Task: estimate the HISS result for a single O vacancy near where HfO2 meets the In-terminated (001) face of InP (1.2 Å into the amorphous HfO2 from interface 1, the upper cation-terminated (001) face of InP against HfO2, at a site bonded to 2 Hf + 1 In) (remark: one site in one model; shallow levels aren't counted; a nearby site is lower; a lower state of another sort isn't counted; a lower structure may be missing).
Answer: lowest-energy charge state with the Fermi level at the InP valence band edge 2 e and stable charge state at the CBM of InP 0.00 e